Computed values

ZnHfN2 (I41/amd) by vdW-DF-cx → hole effective mass (harmonic mean over directions) 0.563 mₑ
Sc2FeIn (P4/mmm) by PBEsol+SOC → density of states within about 0.2 eV of the Fermi energy 0.417 states/eV per atom